Calculated properties

r2SCAN gives Arᵢ diffusion in Ti in P6₃/mmc (at the highest saddle for diffusion within the (001) plane, Ar next to 6 Ti, host Ti displaced off the lattice sites) a shortest Ar-Ti distance of 2.27 Å, a distance of Ar from the nearest ideal Ti site (a vacated one) of 1.43 Å and a length of Ar's hop of 2.94 Å.